2H-MoS2 (P63/mmc), interstitial C
functional: DD-RSH-CAM
remark: a lower state may be missing; a charge may not be stable; this method missed its lab check
lowest stable charge: -2 e

single Mg atom adsorbed at an A-type, square-microfaceted step of Zn(0001)
functional: RPBE
remark: the same calculation in r2SCAN+rVV10 missed its lab check on metal adatoms
adsorption energy at the step's foot, from the free atom (negative if bound): -1.163 eV

Mo3Si (Pm-3n), Ga migration by the interstitial mechanism
functional: r2SCAN
remark: not checked against measurements
migration barrier (in all three dimensions): 1.22 eV
solution energy at the highest saddle (against bulk Ga): 7.46 eV

indiffusion of atomic nitrogen at the nickel/silicon-terminated NiSi(010) surface, axis order b < a < c, weakest-bound atom of the adsorbed N layer, 5.2 nm⁻² or 3 per cell, with the others on the surface, most stable site (depth ≤ 2.15 Å) to most stable site (depth 2.15–4.3 Å)
functional: RPBE on rescaled rev-vdW-DF2 geometries
remark: not checked against measurements; not the effective barrier, as the route passes a lower minimum that would trap the atom
energy of the saddle point relative to the starting site (without zero-point energy): 1.38 eV

cubic SrTiO3 (Pm-3m), Al on Ti's site
functional: HSE06
remark: not checked against measurements
highest stable charge: 1 e
lowest stable charge: -1 e

pristine β-Ga₂O₃(010), surface O atom (bonded to 2 Ga, and to B of the adsorbate; 0.9 Å above the adsorbate-free surface's top heavy atom) beside reacted B2H6 (split into B2H5 (on O) and H (on Ga)), adsorbate coverage of 0.73 per nm²
functional: PBEsol ΔSCF on r2SCAN+rVV10 geometries
remark: its lab check passed, but had no case like this; the surface is metastable, as it has a lower form; other products may be lower
core-level O 1s binding energy (from the vacuum level of the adsorbate-free surface, calibrated to one measured line): 537.98 eV
core-level O 1s binding-energy shift (relative to the substrate's own line): 1.55 eV

α-cristobalite SiO₂(101) surface with 4.9 single silanol groups per nm², band of the O-H stretch of OH bonded to Hf and Si (one mode per cell) at the reacting site after the step O-Hf(OMe)3* + H2O → O-Hf(OH)(OMe)2* + MeOH (earlier: Hf(OMe)4 monomer binds at O-H and loses OMe as MeOH), 1.6 nm² per periodic cell
functional: rev-vdW-DF2
remark: the product may have lower forms
mean length of the stretching bonds: 0.979 Å

bilayer of GaSe-type GaInS2 (S-In-Ga-S from the bottom) on GaSe-type GaInS2 (S-Ga-In-S from the bottom) in AbbA BccB stacking, sites labeled bottom to top, uppercase for anions and lowercase for cations
functional: HSE06 on r2SCAN+rVV10 geometries
remark: not checked against measurements
calculated band gap: 2.48 eV

amorphous In-Ga-Zn-O (In:Ga:Zn = 1:1:2), Zn atom (with a share of the trapped electrons; neighbours O at 1.97, 2.01 and 2.49 Å; nearest metal Ga at 2.58 Å; 1.67 Å from the defect) at an O vacancy with one H 2.2 Å away (charge -1; as H on metal; the missing O was bonded to 2 Ga and 1 Zn; the metals nearest to the vacant site are Ga at 1.6 Å, Zn at 1.7 Å, Ga at 2.7 Å, Zn at 3.1 Å and Zn at 3.2 Å)
functional: r2SCAN
remark: not checked against measurements; a learned potential made the glass; metals trap two of the electrons, and in HSE06 such forms are almost never as stable as charge +1; includes a lasting rearrangement of the glass; without the cell's charged background, about 0.2 eV higher per unit of positive charge; with the core hole its sign may differ
initial-state Zn 1s binding-energy shift (relative to its element's mean in the defect-free film): 0.67 eV
initial-state Zn 1s binding-energy shift (relative to the same atom without the defect): 1.11 eV

short-circuited metal-insulator-metal stack (metal: Mo(110), insulator: wurtzite Al₀.₆₇Sc₀.₃₃N(0001)), 8 cation planes thick, ordered alloy with zigzag chains of the rarer cation, bcc Mo strained to fit the film, abrupt single-domain model, with 1/3 N added for each outermost cation at its top interface, polarized away from the top interface
functional: PBEsol with a finer k-mesh on r2SCAN+rVV10 geometries
remark: not checked against measurements; an electrode reconstructed; includes any change in the interface's reconstruction
energy change from the stoichiometric interface (relative to N2 at 0 K, uncorrected): -1.13 eV per N added

step HF* + O* → OH* + F* on the (100) facet of Rh
functional: harmonic transition-state theory on RPBE//rev-vdW-DF2
remark: a lower minimum than the products' lies just after the saddle; the saddle is mainly another motion than the bond's breaking
log10 of the backward rate constant in s⁻¹ (300 °C, per site at unit coverages): 10.1

amorphous Al₂O₃ surface at a coverage of 7.2 OH per nm², F atom (in a molecule with no bond to the surface; bonded to C; F-C 1.35 Å; one of 2 alike) of intact adsorbed hexafluorobutadiene, adsorbate coverage of 0.90 per nm²
functional: r2SCAN ΔSCF on r2SCAN+rVV10 geometries
remark: its lab check passed, but had no case like this; one small patch, and a learned potential made the glass; the surface is metastable, as it has a lower form
core-level F 1s binding energy (from the vacuum level of the adsorbate-free surface, calibrated to one measured line): 692.46 eV

nonpolar o-phase (Pbcn) Hf₀.₅Zr₀.₅O₂ (100) film with 6 layers of metal ions and vacuum on both sides, orientation referred to a 4.9 Å × 5.7 Å × 5.2 Å cell, cation planes alternately Hf and Zr, 1 surface O replaced 1:1 with NH per 30 Å² on each face
functional: r2SCAN+rVV10
remark: not checked against measurements; it may have no barrier to the lower form; only metastable
mean bond length in cation layer 1 (counted from the surface, mean of both faces): 2.064 Å
mean bond length in cation layer 2 (counted from the surface, mean of both faces): 2.130 Å
mean bond length in cation layer 3 (counted from the surface, mean of both faces): 2.091 Å

SiCl₄ on CoSi(100) with mixed Co/Si termination and an iPr-amd precoverage of 1.3 per nm², 1.56 nm² cell, iPr-amd: N,N'-diisopropylacetamidinate
functional: RPBE//rev-vdW-DF2
remark: the same calculation in rev-vdW-DF2 missed its lab check on clean surfaces
adsorption energy (negative if bound): 1.22 eV

gas-phase dissociation MnCp(CO)2(CNMe)⁺ → MnCp(CO)(CNMe)⁺ + CO, CNMe: methyl isocyanide
functional: ωB97M-V//ωB97X-D3(BJ)
remark: not checked against measurements; far from the other functionals; the double hybrid and the other functionals disagree; a ground state's spin is unsure
dissociation energy at 0 K: 0.88 eV

gaseous TeI4, name: tellurium tetraiodide
functional: G0W0@ωB97X-D3(BJ)//ωB97X-D3(BJ)
remark: not checked against measurements
binding energy of occupied level 8 (counted from the highest, with levels of like energy grouped): 13.0 eV
binding energy of occupied level 9 (counted from the highest, with levels of like energy grouped): 13.6 eV
binding energy of occupied level 10 (counted from the highest, with levels of like energy grouped): 19.2 eV
binding energy of occupied level 11 (counted from the highest, with levels of like energy grouped): 20.6 eV
binding energy of occupied level 12 (counted from the highest, with levels of like energy grouped): 20.8 eV
binding energy of occupied level 13 (counted from the highest, with levels of like energy grouped): 22.1 eV